Calculated properties

| Crystal | System | Functional | Remark | Result |
|---|---|---|---|---|
| pristine am-InGaZnO₄ surface | O atom (bonded to Ru, and to Zn of the surface) of intact adsorbed RuO4, surface coverage 0.86 nm⁻² | r2SCAN ΔSCF on r2SCAN+rVV10 geometries | its lab check passed, but had no case like this; one small patch, and a learned potential made the glass; less sure, as electrons probably drifted into a level that the hole pulls down | core-level O 1s binding energy (from the vacuum level of the adsorbate-free surface, calibrated to one measured line) 536.84 eV; core-level O 1s binding-energy shift (relative to the substrate's own line) 0.80 eV; final-state (screening) part of the O 1s shift (relative to the substrate's own line) -1.29 eV |
| bare Cu(111) | ordered monolayer of the amine C10H6F17N (R-NH2 → RNH2*, R = 1H,1H,2H,2H-perfluorodecyl), 2.6 molecules per nm², 1 per cell | BEEF-vdW on rev-vdW-DF2 geometries | not checked against measurements | reaction energy per molecule (from the uncoated surface and the gas, negative if favourable) -1.22 eV; work function of the uncoated surface 4.99 eV |
| Cl at the coincidence interface of Ru(0001) with Al-terminated α-Al2O3(0001) | one solute per 0.76 nm² of interface, lattice-matched at 3:1 surface cells with a 30° twist, mismatch strain of -1.6% and -1.6% taken up by Al₂O₃ | RPBE | not checked against measurements; an idealized interface, with no sites tried inside the Al2O3; the cell's two interfaces act on each other across the thin layer; a lower structure may exist | segregation energy from a substitutional site in bulk Ru (negative if bound) (most stable site) -1.71 eV |
| OH-terminated amorphous HfO₂ (6.7 OH nm⁻²) | reaction O-H* + HfCpCl3 → O-HfCl3* + CpH (HfCpCl3 = trichloro(cyclopentadienyl)hafnium) at a full inhibitor layer of bis(dimethylamino)dimethylsilane (bound by SiMe2(NMe2)2 + H* → SiC4H12N* + C2H7N; 1.7 per nm²), less one molecule per cell,, 1.19 nm² slab cell, gas phase at 10 Pa | transition-state theory on r2SCAN+rVV10 | not checked against measurements; a higher saddle may lie on the way; an unconfirmed saddle; one patch of a glass that a learned potential made; other bonds change too; with estimated vibrations | Arrhenius activation energy of the reaction from the adsorbed state (250 °C) 0.45 eV; log10 of the prefactor of the reaction from the adsorbed state in s⁻¹ (250 °C) 13.1; log10 of the rate constant of the reaction from the adsorbed state in s⁻¹ (250 °C) 8.8; log10 of the reaction probability per collision (250 °C) -0.1 |
| dried a-SiO₂ with strained, exposed Si sites and 1.4 free OH/nm² | reaction SiH3Me → SiH2Me* + H* (opening one of the surface's Si-O bonds; SiH3Me = methylsilane), 1.45 nm² slab cell, gas phase at 10 Pa | transition-state theory on r2SCAN+rVV10 | this method missed its lab check on sticking probabilities; one patch of a glass that a learned potential made; the product can fall back, so it assumes a further step that takes 1 s; the slab has a lower form | log10 of the net rate per site in s⁻¹, ignoring competing reactions (150 °C) 0.9; log10 of the net rate per site in s⁻¹, ignoring competing reactions (250 °C) 0.7; log10 of the net rate per site in s⁻¹, ignoring competing reactions (350 °C) 0.3; log10 of the net rate per site in s⁻¹, ignoring competing reactions (450 °C) -1.2 |
| O-adsorbed Al(110) (θ = 26.7 O/nm², initially adsorbate-free surface) | surface unit cell of 0.90 nm² | rev-vdW-DF2//r2SCAN+rVV10 | a rebuilt layer, which a real surface needn't reach; r2SCAN+rVV10 missed its lab check on level shifts | work function 4.79 eV; change in work function from the unmodified surface 0.53 eV |
| cyclo-[CH₂CH₂CH₂CH₂CH₂CH] on Si-terminated Mo₅Si₃(110) | - | rev-vdW-DF2 | this method missed its lab check | formation energy (against CH4(g) and H2(g)) 3.68 eV |
| clean Co(0001) surface | reaction Ru(tmm)(CO)3 → C7H5O3Ru* + H* (by C-H scission; Ru(tmm)(CO)3 = tricarbonyl(trimethylenemethane)ruthenium) at a full inhibitor layer of aniline (bound by aniline → C6H6N* + ½ H2; 2.0 per nm²), less one molecule per cell,, 1.47 nm² surface unit cell | rev-vdW-DF2//r2SCAN+rVV10 | not checked against measurements; other bonds change too; the inhibitors move aside, over an unknown barrier; the top may be a constrained point on the way into the layer | transition-state energy (relative to the separated reactants) 0.04 eV; shift of the transition-state energy by the inhibitor (inhibited less uninhibited surface, each at its best site) 2.23 eV |